First-principles data

Q: What does HSE06 on r²SCAN geometries give for an O atom (bonded to 2 In and 2 Zn; to 2 In, 1 Ga and 1 Zn without the defect; 2.18 Å from the defect) at an O vacancy holding one H (charge -1; as H on metal; the missing O was bonded to 1 In, 1 Ga and 2 Zn; nearest metals Zn at 1.7 Å, Ga at 2.0 Å, Zn at 2.3 Å, In at 2.5 Å and Zn at 3.2 Å) in amorphous InGaZnO4 of low density (4.75 g/cm³) (remark: such values missed their lab check; a learned potential made the glass; it may ionize in a larger cell; metals trap two of the electrons, and in HSE06 such forms are almost never as stable as charge +1)?
A: The ¹⁷O quadrupolar coupling constant C_Q is -1.62 MHz.